Formula & Case & Functional & Remark & max. Br depth relative to the highest host atom (positive below, negative above) [Å] & Distance of closest approach between the projectile and any Br atom [Å] & Distance of closest approach between the projectile and any Si atom [Å] & Largest kinetic energy acquired by a recoiling Si atom of the target [eV] & Largest kinetic energy acquired by a recoiling Br atom of the target [eV] \\
\hline
Br-passivated 2×1 Si(100) surface with each dimer atom capped by a single Br & one impact of a neutral 25 eV Br atom, incident along the normal, on a line that passes 0.93 Å from Br 2.1 Å above the top and 0.70 Å from Si at the top, slab at 0 K & r²SCAN molecular dynamics & one trajectory, not a mean & -0.45 & 1.70 & 2.02 & 2.06 & 13.55 \\